Computed values

As measured, HfGe2 (Cmcm) has a band gap of 0 eV (a metal, no gap).
Q: What does DFT-r2SCAN give for ZrSi2-type HfGe2?
A: The computed bandgap energy is 0.00 eV.

Task: estimate the DFT-PBE result for cubic AlLi7 [Fm-3m].
Answer: computed bandgap energy 0.00 eV

Task: estimate the r2SCAN+rVV10 result for triclinic Ba3P14 [P-1].
Answer: computed bandgap energy 1.93 eV

Q: What does DFT-HSE06 give for LuHfF7 [Imm2]?
A: The computed bandgap energy is 8.84 eV.

Q: What does DFT-HSE06 give for orthorhombic HgNa2Cl4 [Pbam]?
A: The computed bandgap energy is 3.57 eV.

Task: estimate the DFT-PBEsol result for orthorhombic AgNO3 [Pnma].
Answer: computed bandgap energy 1.73 eV

Q: What does DFT-HSE06 give for tetragonal YBa2HO3 [P4/nmm]?
A: The computed bandgap energy is 4.59 eV.

Q: What does DFT-HSE06 give for rhombohedral NaBiB2O6 [R-3]?
A: The computed bandgap energy is 3.18 eV.

Task: estimate the DFT-r2SCAN result for orthorhombic TiRb2O3 [Cmcm].
Answer: computed bandgap energy 4.03 eV

Q: What does DFT-HSE06 give for rhombohedral ScNaS2 [R-3m]?
A: The computed bandgap energy is 2.69 eV.

Q: What does DFT-r2SCAN give for tetragonal ThAs2 [P4/nmm]?
A: The computed bandgap energy is 0.00 eV.

Task: estimate the DFT-r2SCAN result for Fe3IrP2 [Pmc21].
Answer: computed bandgap energy 0.00 eV